{"compound": "single arsenic atom substituted into the ruthenium lattice 2.3 Å beneath the (10-11) face", "method": "rev-vdW-DF2", "remark": "this method missed its lab check on pure metals", "substitution energy E_sub with AsH3 gas minus 3/2 H2 as the As reservoir and solid Ru as the Ru reservoir [eV]": 0.24, "E_segr from a like site at 4.4 Å depth to this site (negative if exothermic) [eV]": 0.24}
{"compound": "clean Si(001)-2×1", "system": "band of the antisymmetric stretch of H bonded to two Si (one mode per cell) at the reacting site after the step Si2H6(g) → Si2H5* + H* (at the two atoms of one dimer (bare Si and bare Ge)), 2.4 nm² cell", "method": "r2SCAN+rVV10", "remark": "not checked against measurements; the product may have lower forms", "infrared intensity I⊥ (per cell, field perpendicular to the surface plane) [km/mol]": 100}
{"compound": "SiCl3CH3* → SiCl2CH3* + Cl* on the Mo/Si-terminated (110) surface of tetragonal MoSi2", "method": "rev-vdW-DF2", "remark": "not checked against measurements", "energy change of the surface reaction, each species adsorbed on its own [eV]": -0.33}
{"compound": "IrAl", "space_group": "No. 221", "system": "vacancy-mediated silver diffusion, on Al's site, paired with a vacancy of Al", "method": "r²SCAN", "remark": "this method missed its lab check; the ideal crystal is unstable in this method; may not be converged with the cell's size", "diffusion activation energy at constant vacancy concentration [eV]": 2.90}
{"compound": "Sb_5 on clean TaC(100)", "system": "unreacted with the surface", "method": "RPBE", "remark": "the same calculation in r2SCAN+rVV10 missed its lab check", "energy difference between heaped or upright and flat-lying structures (former minus latter) [eV]": 0.33}
{"compound": "clean Ta(110)", "system": "reaction AlMe2(OiPr) → AlMe(OiPr)* + Me* (dissociative adsorption), 1.23 nm² cell", "method": "RPBE//r2SCAN+rVV10", "remark": "not checked against measurements", "binding energy before reaction (negative if bound) [eV]": -1.25, "ΔE_rxn from the separated reactants to the product [eV]": -1.72, "reaction energy at the most stable site found, from separated reactants to product [eV]": -1.61}
{"compound": "ferroelectric orthorhombic HfO2", "system": "Y_Hf–La_Hf complex, charge -1, spin 1/2, about C1 symmetry, nucleus: Hf with 7 O at 2.04 to 2.23 Å, 3.02 Å from the atom with the most spin", "method": "PBEsol on HSE06 geometries", "remark": "this charge is never the stable one; the electron may be partly the host's own; the isotropic part lacks core polarization", "¹⁷⁷Hf isotropic hyperfine parameter a_iso [MHz]": -5.99, "¹⁷⁷Hf anisotropic hyperfine parameter b (A∥ = a + 2b) [MHz]": -0.23}
{"compound": "orthorhombic Hf0.5Zr0.5O2 capacitor with W(001) electrodes and 6.0 excess oxygen atoms per nm²", "system": "W atom (bonded to 1 O at 2.29 Å and 11 W at 2.72 to 3.32 Å; 2.9 Å from the defect's centre; 1.4 Å into the electrode from the electrode's outer plane that the polarization points towards) at a W vacancy (in the electrode's outer plane that the polarization points towards) in a stack", "method": "r2SCAN ΔSCF", "remark": "atoms' shifts narrowly missed their lab check; one small model of the interface; the stack has a lower, rebuilt form; includes a wider rearrangement of the stack; atoms move off their sites", "change in the same atom's W 4f binding energy on introducing the defect [eV]": 0.37}
{"compound": "wurtzite AlN", "space_group": "P63mc", "system": "Y on Al's site next to a vacancy of N, charge +2, spin 1/2, about Cs symmetry, nucleus: N with 4 Al at 1.84 to 1.92 Å, 1.84 Å from the atom with the most spin, mean of 2 alike", "method": "DD-PBE0 on HSE06 geometries", "a_iso(¹⁴N) [MHz]": 7.81, "¹⁴N dipolar HFCC A_dip (A∥ = A_iso + 2A_dip) [MHz]": 2.02, "quadrupolar coupling constant CQ for nitrogen-14 [MHz]": 0.47, "integrated spin magnetization in the atom's Voronoi volume [electrons]": 0.039}
{"compound": "amorphous GaZnO_x (Ga/Zn = 5/1)", "system": "O atom (neighbours Ga at 1.83 Å (which has 4 O), Ga at 1.87 Å (4 O), Ga at 1.89 Å (5 O)), defect-free, quenched sample 8", "method": "LAK ΔSCF on r2SCAN geometries", "remark": "not checked against measurements; a learned potential made the glass", "O 1s XPS binding energy shift vs. the mean over O atoms in the defect-free film [eV]": 0.55}
{"compound": "sinoite (Si2N2O)", "system": "P_Si–P_Si complex, charge +1, spin 1/2, about C1 symmetry, nucleus: Si with 1 O at 1.61 Å and 3 N at 1.71 to 1.75 Å, 3.01 Å from the atom with the most spin", "method": "PBEsol on HSE06 geometries", "remark": "this charge is never the stable one; the isotropic part lacks core polarization", "A_iso(²⁹Si) [MHz]": -18.4, "anisotropic part b of the silicon-29 hyperfine interaction (where A∥ = a + 2b) [MHz]": -1.69}
{"compound": "O at the Σ5 (001) twist grain boundary in fcc Rh", "system": "interstitial, 1.38 solute atoms per nm²", "method": "LAK + Landauer transport", "remark": "the same calculation in r2SCAN missed its lab check on pure metals' clean boundaries; may not be converged", "solute contribution to the specific grain boundary resistance [fΩ m²]": 0.011, "RA [fΩ m²]": 0.386, "mean electron reflection probability [%]": 48.1, "conductance per area from the Landauer formula [×10¹⁵ S/m²]": 1.245}
{"compound": "hydroxylated hexagonal La2O3(0001) (10.0 OH/nm²)", "system": "reacted HCOOH (split into CHO2 (on La) and H (on O)), coverage 0.83 per nm²", "method": "r2SCAN on r2SCAN+rVV10 geometries", "remark": "one of several forms of this termination; the surface is metastable, as it has a lower form; other products may be lower", "adsorbate-induced vacuum level shift relative to the adsorbate-free surface [eV]": 1.05}
{"compound": "fivefold site on the (100) surface of ScF3", "system": "ligand transfer F* + AlCl2(CH3) → Cl* + AlFCl(CH3), which hands Cl to a top Sc atom (originally bonded to 5 F), 1.62 nm² cell", "method": "HSE06-D3(BJ)//r2SCAN+rVV10", "remark": "not checked against measurements", "ΔE_min of the bound states found relative to the separated reactants [eV]": -3.25, "ΔEr from the lowest-energy bound state found to the separated products [eV]": 3.13}
{"compound": "rhombohedral perovskite LaAlO3", "system": "Sr_La–N_O complex, charge +2, atom: O with 1 N at 1.46 Å, 1 Al at 1.97 Å, 3 La at 2.60 to 3.10 Å and 1 Sr at 2.74 Å, 1.5 Å from the defect", "method": "PBEsol ΔSCF on r2SCAN geometries", "remark": "such values missed their lab check", "O 1s binding energy shift with respect to the pristine bulk [eV]": 2.51}
{"compound": "amorphous GaZnO_x (Ga/Zn = 1/5)", "system": "Zn atom (bonded to 4 O; 3.12 Å from the defect) at an O vacancy (charge 0; the missing O was bonded to 1 Ga and 3 Zn; nearest metals Ga at 1.5 Å, Zn at 1.6 Å, Zn at 2.7 Å, Zn at 2.8 Å and Zn at 3.1 Å)", "method": "r²SCAN", "remark": "not checked against measurements; a learned potential made the glass; with the core hole its sign may differ", "Zn 1s BE shift (initial state only) vs. mean Zn BE of the defect-free film [eV]": 0.02, "initial-state contribution to the Zn 1s binding energy shift, referenced to the same atom with no defect present [eV]": -0.11}
{"compound": "ordered In0.25Al0.75As", "space_group": "No. 215", "system": "Zn_i defect, an ordered alloy, with the pure elements as reservoirs", "method": "HSE", "remark": "a lower state may be missing; not checked against measurements", "formation energy (EF = Eg/2) [eV]": 2.02, "thermodynamically stable charge state at EF = E_VBM + Eg/2 [e]": 2, "formation energy E_f of the defect with charge +2 for a Fermi level at the top of the valence band [eV]": -0.13, "formation energy E_f of the defect with charge 0 for a Fermi level at the top of the valence band [eV]": 2.59}
{"compound": "Ni(CH2CHCH2)Cp adsorbed on Ni-terminated δ-Ni2Si(100) (axes b < a < c) precovered with 3.8 Cl per nm²", "system": "1.05 nm² cell", "method": "rev-vdW-DF2", "remark": "this method missed its lab check on clean surfaces", "E_f vs. gas-phase Ni(CH2CHCH2)Cp [eV]": -2.33, "ΔΔE_ads vs. clean surface (positive = weaker binding) [eV]": 0.92}
{"compound": "CH3CH(CH3)OH* → CH3CH(CH3)O* + H* on Ir(111) precovered with 2.9 PF3/nm²", "system": "1.03 nm² cell", "method": "r2SCAN+rVV10//rev-vdW-DF2", "remark": "the same calculation in rev-vdW-DF2 missed its lab check on clean surfaces' barriers; any barrier to entering the layer is left out", "transition-state energy relative to the gas-phase reactant [eV]": -0.34}
{"compound": "GaAs(110) (clean surface)", "system": "adsorbed product of the step H2 → H* + H* (H2 dissociates at a bond to H), coverage 0.74 per nm²", "method": "r2SCAN on r2SCAN+rVV10 geometries", "remark": "the product may have lower forms", "adsorbate-induced vacuum level shift relative to the adsorbate-free surface [eV]": -0.02}
{"compound": "amorphous In-Ga oxide (In:Ga = 1:2)", "system": "O atom (bonded to 2 In and 1 Ga; 3.10 Å from the defect) (the higher in coupling of 2 such) at an O vacancy holding one H (charge -1; as H on metal; the missing O was bonded to 1 In and 2 Ga; nearest metals Ga at 1.8 Å, In at 2.1 Å, Ga at 2.4 Å, In at 3.0 Å and Ga at 3.6 Å)", "method": "r²SCAN", "remark": "such values missed their lab check; a learned potential made the glass; it may ionize in a larger cell; metals trap two of the electrons, and in HSE06 such forms are almost never as stable as charge +1", "C_Q(¹⁷O) [MHz]": 5.22, "asymmetry parameter η of the electric field gradient tensor": 0.71}
{"compound": "gas-phase formation of SnBrCl3 and BBr2Cl from SnCl4 and BBr3 via ligand exchange", "method": "transition-state theory with Eckart tunneling on r2SCAN-D4//ωB97X-D3(BJ)", "remark": "not checked against measurements; part of the path wasn't followed, so the barrier may be higher", "log₁₀[k∞(100 °C)/(cm³ molec⁻¹ s⁻¹)]": -21.7, "log₁₀[k∞(200 °C)/(cm³ molec⁻¹ s⁻¹)]": -20.3, "log₁₀[k∞(300 °C)/(cm³ molec⁻¹ s⁻¹)]": -19.3, "log₁₀[k∞(400 °C)/(cm³ molec⁻¹ s⁻¹)]": -18.7}
{"compound": "alpha-Al2O3", "system": "C_i defect, charge -2, no free-carrier scattering, averaged over directions", "method": "PBEsol (partly with r2SCAN force constants) + T-matrix and Boltzmann transport", "remark": "the same calculation in r2SCAN missed its lab check on dopants that give free carriers; the defect's scattering is probably a little low", "phononic thermal conductivity at room temperature with 1 × 10¹⁷ defects per cubic centimeter [W/(m K)]": 36.4, "κL at room temperature with 1 × 10¹⁸ defects/cm³ [W/(m K)]": 36.3, "phonon thermal conductivity at room temperature and a defect density of 1 × 10¹⁹ cm⁻³ [W/(m K)]": 34.6, "lattice thermal conductivity κL (300 K, 1e20 defects/cm³) [W/(m K)]": 25.6, "lattice part of the thermal conductivity at room temperature with 1 × 10²¹ defects per cm³ [W/(m K)]": 11.8}
{"compound": "rock salt AlN with Be on 4.17% of the cation sites and Ti on 4.17% of the cation sites", "system": "stress-free, one quasi-random Al44Be2Ti2N48 cell", "method": "r2SCAN+rVV10", "effective coordination number of nitrogen": 5.8, "average length of bonds to N [angstrom]": 2.011}
{"compound": "Ti-substituted Pca2₁ Hf0.25Zr0.75O2, 6.25% of cation sites", "system": "stress-free, one quasi-random Zr23Hf7Ti2O64 cell, uniform polarization reversal with the polar and spacer layers swapping roles", "method": "r²SCAN", "remark": "not checked against measurements; another path to the same state is lower", "ferroelectric switching energy barrier [meV per formula unit]": 50.5}
{"compound": "a-Al2O3/(-201) β-Ga2O3 heterostructure", "system": "O atom (bonded to 3 Al at 1.76 to 1.84 Å; 2.2 Å from the defect's centre; 2.8 Å into the amorphous Al2O3 from the interface) at an O vacancy (charge +2; 4.4 Å into the amorphous Al2O3 from the interface) in a stack", "method": "PBEsol ΔSCF on HSE06 geometries", "remark": "atoms' shifts narrowly missed their lab check; one small model of the interface; the glass has partly ordered", "change in the same atom's O 1s binding energy on introducing the defect [eV]": 2.15, "O 1s chemical shift due to initial-state effects, relative to the same atom in the defect-free system [eV]": 2.16, "final-state contribution to the O 1s core-level shift relative to the same atom without the defect [eV]": -0.01}
{"compound": "AuAl2", "space_group": "Fm-3m", "system": "Ge migration by the vacancy mechanism, on Al's site, paired with a vacancy of Al", "method": "optB86b-vdW on r2SCAN geometries", "remark": "the same calculation in r2SCAN missed its lab check", "diffusion activation energy at constant vacancy concentration [eV]": 0.66}
{"compound": "OH-terminated α-cristobalite SiO2(101) with 4.9 single Si-OH groups per nm²", "system": "band of the O-H stretch of weakly hydrogen-bonded OH bonded to Hf and Si (one mode per cell) at the reacting site after the step Ge-O-H* + Hf(NMe2)4 → Ge-O-Hf(NMe2)3* + HNMe2 (earlier: GeCl4 binds at O-H and loses Cl as HCl, then H2O replaces the grafted group's Cl with OH, releasing HCl (three times)), 1.6 nm² cell", "method": "r2SCAN+rVV10", "remark": "such values missed their lab check in r2SCAN+rVV10; the product may have lower forms; rough for a hydrogen-bonded group", "anharmonic vibrational frequency in the Morse approximation [cm^-1]": 3463}
{"compound": "the gas-phase dissociative electron attachment e⁻ + ZrH(iPr)3 → ZrH(iPr)2 + iPr⁻", "method": "r2SCAN-D4//ωB97X-D3(BJ)", "remark": "not checked against measurements", "thermochemical threshold Eth(0 K) [eV]": 2.94}
{"compound": "pair of adjacent Se vacancies in the same atomic plane of a freestanding 2H-MoSe2 monolayer", "method": "dielectric-dependent range-separated hybrid r2SCAN", "remark": "a charge is only barely stable", "stable charge state, max. [e]": 1}
{"compound": "interstitial H in amorphous Sn-Zn oxide (Sn:Zn = 1:2)", "system": "154-atom sample no. 2, Fermi level at the conduction band minimum, against ½H2", "method": "r²SCAN", "remark": "a learned potential made the glass; not checked against measurements; corrected for the glass's own relaxation", "E_f at the most stable site (q = +1) [eV]": -1.30}
{"compound": "MoF5I + HI → MoF4I2 + HF protolysis transition state in the gas phase", "system": "singlet path", "method": "ωB97X-D3(BJ)", "length of the forming H–F bond [angstrom]": 1.30, "MBO of the forming H–F bond": 0.26}